Computed values

At the r²SCAN+U level, Ca2AgNi2V3O12 (I41/acd) (temperature: 300) (remark: without scattering by spins) shows a lattice thermal conductivity in its best direction at 300 K by the Boltzmann equation in r2SCAN+U of 2.46 W/(m K), a mean lattice thermal conductivity with one isotope of each element at 300 K by the Boltzmann equation in r2SCAN+U of 2.40 W/(m K), a lattice thermal conductivity along a at 300 K by the Boltzmann equation in r2SCAN+U of 2.46 W/(m K), a lattice thermal conductivity along b at 300 K by the Boltzmann equation in r2SCAN+U of 2.46 W/(m K) and a lattice thermal conductivity along c at 300 K by the Boltzmann equation in r2SCAN+U of 2.26 W/(m K).
At the r²SCAN+rVV10 level, rhombohedral KB4N4 (No. 160) shows a density of 1.43 g/cm³, an energy above competing phases of 53 meV/atom, a cohesive energy of 6.23 eV/atom and a states at Fermi level of 0.10 per eV per atom.